With r2SCAN, we obtain for orthorhombic Sn2GeSiO8 [Cmmm] a m_e* of 0.26 m_e.
With PBEsol, we obtain for tetragonal Cd4S2TeSe [I-42m] a m_e* of 0.07 m_e.
Calculations on tetragonal CsSnClI2 [P4/mmm] with r2SCAN yield a m_e* of 0.09 m_e.
Calculations on tetragonal ZnGeAsP [P-4] (2/2 superlattice) with PBEsol yield a m_e* of 0.06 m_e.
With PBE, we obtain for cubic TiPtSi [F-43m] a m_e* of 0.54 m_e.
Calculations on Cd2ZnSe2Te [Imm2] with PBEsol yield a m_e* of 0.05 m_e.
With PBEsol+U, we obtain for tetragonal Ba2TiSnO6 [P4/mmm] a m_e* of 0.30 m_e.
Calculations on monoclinic Mg2SnGeO6 [Cm] (1/1 superlattice) with r2SCAN yield a m_e* of 0.30 m_e.
Calculations on monoclinic GaAlAsP [Pc] (2/2 superlattice) with PBEsol yield a m_e* of 0.11 m_e.
With PBE, we obtain for tetragonal Zn4SSe2Te [I-42m] a m_e* of 0.10 m_e.
Calculations on Sc2AlN3 [Immm] with LDA (remark: doubtful) yield a m_e* of 0.31 m_e.
Calculations on orthorhombic K2PtSeS [Pmmm] (1/1 superlattice) with PBEsol yield a m_e* of 0.56 m_e.
Calculations on 2H delafossite CuGaO2 with r2SCAN yield a m_e* of 0.48 m_e.
With PBE, we obtain for triclinic Hf2SnSiO8 [P-1] (1/1 superlattice) a m_e* of 0.45 m_e.
Calculations on trigonal Cu2InGaO4 [P-3m1] (1/1 superlattice) with PBE yield a m_e* of 0.45 m_e.
Calculations on hexagonal LaScO3 [P63/mmc] with PW91 yield a m_e* of 1.02 m_e.